First-principles data

crystal	system	functional	remark	quadrupole coupling C_Q of ¹⁷O [MHz]	field-gradient asymmetry η
amorphous InGaZnO4 of low density (5.24 g/cm³)	O atom (bonded to 1 In and 2 Ga; 3.56 Å from the defect) at interstitial H (charge +1; as a hydroxyl; nearest metals In at 2.8 Å, Zn at 2.9 Å, In at 3.0 Å, Zn at 3.0 Å and In at 3.1 Å)	r2SCAN	such values missed their lab check; a learned potential made the glass; includes a lasting rearrangement of the glass	5.47	0.36